| Crystal | Space group | Functional | Result |
|---|---|---|---|
| tetragonal BaRh2Ga2 | No. 139 | r2SCAN | volume-normalised absorption cross-section of a small spherical particle in water over 400–700 nm 21 μm²/μm³; volume-normalised absorption cross-section of a small spherical particle in water over 700–1350 nm 5.8 μm²/μm³ |
| monoclinic K3Tl2AgCl6 | No. 12 | r2SCAN + SOC | magnitude of the valence-band spin splitting 0.00 meV; valence-band spin-splitting constant 0.00 eV Å; conduction-band spin splitting 0.00 meV; coefficient α of the linear-in-k spin splitting in the conduction band 0.00 eV Å |
| tetragonal Sc4Sb2N | No. 139 | r2SCAN | N 2p orbital occupancy per atom 4.2; normalized first moment of the occupied N 2p projected density of states about EF -4.64 eV |
| Y3Au4Al2 | Amm2 | r2SCAN | unscreened intraband plasma energy 3.90 eV; minimum unscreened plasma energy over polarizations 2.92 eV; lowest volume plasmon energy Ep 12.60 eV; LSPR quality factor −ε′/ε″ (λ = 633 nm) 0.13; solar absorptivity of the opaque material 41 %; luminous transmittance of a 10 nm thick film 27 % |
| tetragonal ordered KI0.2Br0.8 | No. 139 | r2SCAN+rVV10 shifted to the HSE06 gap | static refractive index n(0) 1.64; optical permittivity ε_opt 2.68; index of refraction n for 589 nm light 1.66; Δn(λ → ∞) 0.001; 589 nm birefringence 0.001; Abbe's number 35 |
| tetragonal V3CoNi4 | No. 139 | r2SCAN | net magnetization 0.29 T; spin polarization at the Fermi level 2 % |
| hexagonal Sc10Ga3Bi3 | No. 189 | r2SCAN | Bader partial charge averaged over Sc sites 1.26 e; Bader partial charge averaged over Ga sites -2.26 e; Bader partial charge averaged over Bi sites -1.94 e |
| orthorhombic AgGe2SiAs4 | No. 42 | r2SCAN | ΔHf 0.0 eV per atom |